Crystal, Symmetry, System, Theory, Remark, Result
clean InP(110) surface, -, "O atom (bonded to H and C) of intact adsorbed acetic acid, surface coverage 0.68 nm⁻²", HSE06 ΔSCF on r2SCAN+rVV10 geometries, "its lab check passed, but had no case like this; less sure, as electrons probably drifted into a level that the hole pulls down", O 1s XPS peak position on a binding-energy scale zeroed at the adsorbate-free surface's vacuum level and calibrated with one measured line 538.78 eV
CH2CH(ads) → CH2(ads) + CH(ads) on Rh(211), -, -, r2SCAN+rVV10//rev-vdW-DF2, the same calculation in rev-vdW-DF2 missed its lab check; the slab's lower magnetic state isn't used, activation energy (Ea) relative to the adsorbed reactant state 1.00 eV
4H-SiC, P6_3mc, "Mg substitutional on C, 4H host, uncharged defect, Mg shifted off the k-type C site on relaxation, akin to an interstitial next to a vacancy", r2SCAN, -, off-center displacement of Mg 1.36 Å
O-vacancy defect in an a-Ga-Zn-O film composition of Ga:Zn = 1:2 (atomic), -, "model 6 (156 atoms/cell), Fermi level at EC, reservoir ½O2", HSE06, a learned potential made the glass; not checked against measurements; corrected for the glass's own relaxation, formation energy at the most stable site in charge state 0 2.79 eV
"phosphosilicate glass (P/Si molar ratio 0.125, simulated as Si32P4O74)", -, "reaction Si-O + HBr → Si-Br + H-O of one molecule with one Si-O bond, at the bond giving the lowest saddle point located", r2SCAN on r2SCAN+rVV10 geometries, "barely checked against measurements; the glass is a bond-switching model; probably about 0.2 eV too low, to judge by coupled cluster on molecules", activation barrier ΔE‡ referenced to the molecule's most stable precursor state at the bond 0.88 eV
the gas-phase dissociation ReOF5⁻ → ReF5⁻ + O, -, -, ωB97M-V//ωB97X-D3(BJ), not checked against measurements; far from the other functionals, fragmentation energy at 0 K 5.90 eV
S substituting for Al at the coincidence interface of NiAl(110) with bcc Ta(110), -, "substituting on the most compressed Al site, one solute atom per 0.70 nm², matched at 2:3 surface cells, rotated by 0°, Ta strained by 0.1% and 0.1%", r2SCAN, "not checked against measurements; an idealized interface, with no sites tried inside the Ta", "solute binding energy relative to a substitutional site in bulk NiAl, negative if bound -0.10 eV"
ZnInGaO4, R3m, "As substitutional on Ga, 1 × 10²⁰ neutral defects per cm³, ordered configuration, averaged over crystal directions", PBEsol (partly with r2SCAN force constants) + T-matrix and Boltzmann transport, "the same calculation in r2SCAN missed its lab check; the real, disordered material conducts heat much less well; probably a little high, from the phonon mesh", reduction in lattice thermal conductivity at 300 K 26 %; Δ(1/κ) at 300 K 15 m K/kW
a 4-atom Mo cluster on monolayer MoTe2, -, "lowest form found, unreacted with the surface", r2SCAN+rVV10 in VASP, this method missed its lab check, Eb/n relative to isolated gas-phase atoms (positive = bound) 2.71 eV
pristine Al(111), -, "C atom (in C2H6Si; bonded to 3 H and Si; one of 2 alike) of the adsorbed product of the step SiMe3* → SiMe2* + Me* (earlier: SiMe3(NMe2) dissociates at its bond to NMe2), surface coverage 0.91 nm⁻²", r2SCAN+rVV10, the product may have lower forms, shortest C–H bond length 1.09 Å; largest bonded C–H distance 1.10 Å; interatomic distance between bonded C and Si atoms 1.92 Å; Δz above the uppermost heavy atom of the adsorbate-free surface 3.1 Å
β-Si3N4, P63/m, "Ir on Si's site, net spin 1 μB at charge -4 and 0 μB at charge -5", HSE06, an unsure charge correction; such values missed their lab check, "lattice relaxation energy in charge state -4, starting from the relaxed structure of charge state -5 0.76 eV; Huang–Rhys factor in charge state -4, starting from the geometry of charge state -5 17; effective vibrational energy ħΩ of the charge -4 state along the -4/-5 configuration coordinate 37 meV; lattice relaxation energy in charge state -5, starting from the relaxed structure of charge state -4 0.79 eV; Huang–Rhys factor in charge state -5, starting from the geometry of charge state -4 17; effective vibrational energy ħΩ of the charge -5 state along the -4/-5 configuration coordinate 38 meV"
O vacancy near where SiO2 meets the (1-100) face of 4H-SiC, -, "distance to interface 2 = 3.2 Å, in a-SiO2, Si coordination number 2", HSE06, one site in one model, "net spin polarization N↑ − N↓ in charge state +2 0.00 Bohr magnetons; shortest Si···Si separation across the vacancy, charge state +2 4.57 Å"